Within HISS, a dangling bond on an As atom back-bonded to two Ga atoms close to the As-terminated GaAs(001)/Al2O3 interface (0.7 Å below the upper Al2O3/As-terminated GaAs(001) interface (interface 1), in the GaAs) (remark: one site in one model; a metastable level in HSE06; the same calculation in HSE06 failed its lab check on Si and SiC) is found to have a transition level above valence band of GaAs (+1/0) of 1.21 eV and a transition level above valence band of GaAs (0/-1) of 0.85 eV.

Within HISS, Ga on As's site near the interface of pseudomorphic Al0.25Ga0.75As on GaAs(001) (distance into Al0.25Ga0.75As from interface 1: 4.9 Å, first coordination shell of 1 Al and 3 Ga) (remark: one site in one model; the same calculation in HSE06 missed its lab check) is found to have a transition level above valence band of GaAs (+1/0) of 0.04 eV, a transition level above valence band of GaAs (0/-1) of 0.55 eV and a transition level above valence band of GaAs (-1/-2) of 0.90 eV.